Simulation summary

[1-100]-tilt symmetric grain boundary on (22-49) in hcp-Ru
functional: LAK + Landauer transport
remark: the same calculation in r2SCAN missed its lab check
RA: 0.695 fΩ m²
mean reflection coefficient for electrons: 55.2 %
area-normalized Landauer conductance: 0.7940 ×10¹⁵ S/m²

amorphous In-Ga-Zn oxide (In:Ga:Zn = 3:1:2), 13 O atoms (those within 4 Å of the defect) at interstitial H (charge -1; as H on metal; nearest metals Zn at 1.7 Å, In at 2.0 Å, Ga at 2.9 Å, Zn at 2.9 Å and Zn at 3.2 Å)
functional: r²SCAN
remark: not checked against measurements; a learned potential made the glass; usually not the lowest form at this charge; without the cell's charged background, about 0.2 eV higher per unit of positive charge
mean O 1s ΔBE (initial state, same atoms, defective minus defect-free): 0.00 eV

interstitial selenium atom inside an isolated WSe2 monolayer (2H polytype) with both in-plane lattice constants reduced by 2%
functional: r²SCAN+rVV10
remark: the same atoms are lower as another defect; such values missed their lab check
ε(0/-1) − E_v: 1.89 eV
E_c − ε(0/-1): -0.12 eV
(0/-1) charge transition level relative to the vacuum level: -3.38 eV
ε(-1/-2) − E_v: 2.18 eV
E_c − ε(-1/-2): -0.42 eV
(-1/-2) charge transition level relative to the vacuum level: -3.08 eV

bare Mo(110), reaction Mo(C6H6)2 → C12H11Mo* + H* (by C-H scission) at a full inhibitor layer of acetic acid (bound by AcOH → C2H3O* + O* + ½ H2; 3.9 per nm²), 1.54 nm² cell
functional: r²SCAN+rVV10
remark: not checked against measurements; a structure isn't fully relaxed; the top may be a constrained point on the way into the layer
energy of the transition state with respect to the separated reactants: 1.27 eV
ΔE_TS, inhibited minus uninhibited surface, each at its best site: 4.63 eV